Calculated properties

Formula	Space group	System	Theory	Remark	Result
amorphous In-Ga-O with In:Ga = 1:1	-	H atom (neighbours In at 1.76 Å (which has 3 O), In at 1.99 Å (5 O); nearest O at 2.53 and 2.69 Å) at an O vacancy holding one H (charge +1; as H on metal; the missing O was bonded to 3 In and 1 Ga; nearest metals In at 2.5 Å, In at 2.5 Å, In at 2.7 Å, Ga at 2.7 Å and In at 3.0 Å)	LAK on r²SCAN geometries	such values missed their lab check, which had only other elements; a learned potential made the glass; includes a lasting rearrangement of the glass	²H quadrupolar coupling constant (C_Q) 0.067 MHz; asymmetry parameter of the nuclear quadrupole interaction 0.31
Ru	P6₃/mmc	randomly distributed W_Ru substitutional defects, c = 6.2/100 per lattice site, no phonons, direction-averaged	LDA + Kubo-Greenwood on PBEsol geometries	-	residual electrical resistivity 9.3 μΩ cm; specific residual resistivity of the defects ρ0/c 1.5 μΩ cm per % of sites
the reaction MoO2Cl2* → MoO2Cl* + Cl* on Si-terminated Mo3Si(110) precovered with 7.4 CH3 per nm²	-	1.35 nm² cell	rev-vdW-DF2	the layer has a lower arrangement that the search missed; the saddle has no imaginary mode on a rigid slab; the surface itself rearranges; the layer rearranges into a higher form than its reference, and a lower one may exist	Mo-Cl bond length in the transition state (breaking bond) 3.81 Å; net atomic Bader charges summed over the adsorbate in the transition state -2.97 e; ZPE correction to the forward barrier -0.01 eV
wurtzite GaN	-	Sc_Ga–Vac_N complex, lowest-energy configuration for each charge state	DFT (r2SCAN)	not checked against measurements	relaxation volume for q = +1, EF at the VBM 3.0 Å3; relaxation volume in charge state +1 with the Fermi level at the conduction band minimum 8.7 Å3; linear strain dependence of the formation energy under in-plane biaxial tension on (001), defect charge +1, Fermi level pinned at the valence band edge -124 meV/%; strain derivative of the defect formation energy for uniaxial stress along [100] (tensile strain positive), charge state +1, EF at the VBM, minimum over defect orientations -54 meV/%; formation energy change per unit tensile strain under [100] uniaxial stress, highest value over orientations, q = +1, EF at the valence band maximum -17 meV/%
Si on Ga's site with added H near the interface of Al2O3 on GaN(0001)	-	0.9 Å inside GaN from interface 1, Al₂O₃/GaN on the (0001) Ga face	hybrid DFT (HSE06)	one site in one model; the passivant doesn't stay bonded at the defect; not checked against measurements	H binding energy (positive if bound) relative to interstitial H 5.1 Å into GaN, Fermi level at the GaN VBM 0.86 eV; binding energy (positive if bound) relative to interstitial H 5.1 Å into the GaN, Fermi level at mid-gap of GaN 0.86 eV
shorted thin-film capacitor of wurtzite-structured ZnO(0001) with Ti-terminated TiC(111) as top and bottom electrodes	-	8-cation-layer monodomain film, rock-salt TiC electrodes strained to match it	RPBE on r²SCAN+rVV10 geometries	the same calculation in HSE06 missed its lab check; the electrode is strained by up to 5.7%; an interface reacted; sensitive to the k-mesh; a band edge is near the Fermi level in r2SCAN+rVV10, so carriers may spill into the film	conduction-band offset from the electrode Fermi level (P away from the interface) -1.23 eV; n-type Schottky barrier with polarisation pointing towards the interface 0.19 eV; hole injection barrier at the electrode from which the polarization points away 2.14 eV; hole barrier height for polarization directed toward the interface 0.71 eV
the gas-phase dissociation Cr(C6H6)(CO)2⁻ → Cr(C6H6)(CO)⁻ + CO	-	-	ωB97M-V//ωB97X-D3(BJ)	not checked against measurements; a ground state's spin is unsure; spin-contaminated	energy change on dissociation at 0 K 1.89 eV
ordered Hf₀.₅Zr₀.₅O₂	Pc	F_O–Hᵢ complex, O position, neighbour shell 1 Hf + 2 Zr averaging 2.11 Å, spin moment 1 μB at q = -1, 0 μB at q = -2	hybrid DFT (HSE06)	one charge is never the lowest (negative U); one vibration describes it poorly; from an extrapolated curve; such values missed their lab check	S (q = -2, from the q = -1 geometry) 70